HISS run on PtPd2Cu (space group Cmmm) finished: lowest optical phonon at the zone centre (negative if imaginary) = 86.61 cm⁻¹
DFT-HSE06 run on rocksalt indium monoselenide (space group Fm-3m, #225), (001) in-plane biaxial strain of +1.5% finished: lowest optical phonon at the zone centre (negative if imaginary) = 64.47 cm⁻¹